Calculated properties

We ran DFT (r2SCAN) on MnIn4SnS8 in R3m and found that its plasma frequency is 1.56 eV, its root-mean-square Fermi velocity is 5.27 ×10⁵ m/s, its resistivity–mean free path product (ρλ) is 111 ×10⁻¹⁶ Ω m², its smallest intraband plasma frequency is 1.50 eV, its largest intraband plasma frequency is 1.59 eV and its resistivity × MFP along the best axis is 106 ×10⁻¹⁶ Ω m².